Simulation summary

C₃OSe₄Y₈ (space group R-3m, no. 166); DFT-r2SCAN; dip position in the reflection spectrum: 400 nm; reflectance R(λ_dip): 22 %
AlZn₃ (space group P4/mmm, no. 123); DFT-r2SCAN; dip position in the reflection spectrum: 560 nm; reflectance R(λ_dip): 75 %